Simulation summary

product complex of the gas-phase ligand exchange Ni(CH2CHCH2)Cp + Al(N(CH3)2)3 → Ni(N(CH3)2)Cp + Al(CH2CHCH2)(N(CH3)2)2, 2S+1 = 1 by PW6B95-D3(BJ)//ωB97X-D3(BJ) (remark: not checked against measurements) → enthalpy at 298 K relative to the separated reactants -99.0 kJ/mol
reactant complex of the gas-phase protolysis Cu(iPr-amd) + H2O2 → Cu(OOH) + HiPr-amd, singlet; HiPr-amd: N,N'-diisopropylacetamidine, iPr-amd: N,N'-diisopropylacetamidinate by PBE0-D3(BJ)//ωB97X-D3(BJ) (remark: not checked against measurements) → enthalpy at 298 K relative to the separated reactants -101.9 kJ/mol
pre-reaction complex of the gas-phase oxidative addition CoCl2 + SiH2Cl2 → CoH(SiHCl2)Cl2, on the quartet potential energy surface by ωB97M-V//ωB97X-D3(BJ) (remark: not checked against measurements) → enthalpy at 298 K relative to the separated reactants -37.2 kJ/mol
reactant complex of the gas-phase reaction Hf(CH3)2Cp2 + Si(OH)3(Si(OH)3) → Hf(Si(OH)3)(CH3)Cp2 + Si(OH)3(CH3), singlet; second reactant: a molecular model of an oxygen vacancy, which is an Si-Si bond; surface modeled: silica by r2SCAN-D4//ωB97X-D3(BJ) (remark: not checked against measurements) → enthalpy at 298 K relative to the separated reactants -27.6 kJ/mol
product complex of the gas-phase protolysis Pt(CH2CHCH2)2 + CH3C(O)OH → Pt(CH2CHCH2)(CH3C(O)O) + CH3CHCH2, 2S+1 = 1 by ωB97M-V//ωB97X-D3(BJ) (remark: not checked against measurements) → enthalpy at 298 K relative to the separated reactants -53.1 kJ/mol
reactant complex of the gas-phase oxidative addition Ir(Me-amd)(CO) + CH3CH2I → Ir(Me-amd)(C2H5)I(CO), singlet; Me-amd: N,N'-dimethylacetamidinate by PBE0-D3(BJ)//ωB97X-D3(BJ) (remark: not checked against measurements) → enthalpy at 298 K relative to the separated reactants -142.3 kJ/mol
post-reaction complex for the gas-phase ligand metathesis WH(CH3)5 + AlH3 → WH2(CH3)4 + AlH2(CH3), 2S+1 = 1 by PW6B95-D3(BJ)//ωB97X-D3(BJ) (remark: not checked against measurements) → enthalpy at 298 K relative to the separated reactants -212.6 kJ/mol
reactant adduct in the vapor-phase protolysis step RhF5I + HI → RhF4I2 + HF, 2S+1 = 2 by PW6B95-D3(BJ)//ωB97X-D3(BJ) (remark: not checked against measurements; spin-contaminated; a ground state's spin is unsure) → enthalpy at 298 K relative to the separated reactants -71.1 kJ/mol
product complex of the gas-phase protolysis Rh(C2H4)2Cp + CH3CH2OH → Rh(CH3CH2O)(C2H4)2 + CpH, 2S+1 = 1 by PBE0-D3(BJ)//ωB97X-D3(BJ) (remark: not checked against measurements) → enthalpy at 298 K relative to the separated reactants 104.0 kJ/mol
reactant complex of the gas-phase abstraction Rh(EtCp)(CO)2 + Cl → Rh(cyclo[C(CH2CH2)CHCHCHCH])(CO)2 + HCl, 2S+1 = 2 by r2SCAN-D4//ωB97X-D3(BJ) (remark: not checked against measurements) → enthalpy at 298 K relative to the separated reactants -153.5 kJ/mol
the reactant complex of the gas-phase ligand exchange TaH3Br2 + BH3 → TaH4Br + BH2Br, singlet by PBE0-D3(BJ)//ωB97X-D3(BJ) (remark: not checked against measurements) → enthalpy at 298 K relative to the separated reactants -222.0 kJ/mol
product complex of the gas-phase protolysis Rh(EtCp)(chd) + HBr → Rh(chd)Br + EtCpH, singlet; EtCpH: 1-ethylcyclopentadiene, chd: 1,3-cyclohexadiene by PBE0-D3(BJ)//ωB97X-D3(BJ) (remark: not checked against measurements) → enthalpy at 298 K relative to the separated reactants -41.8 kJ/mol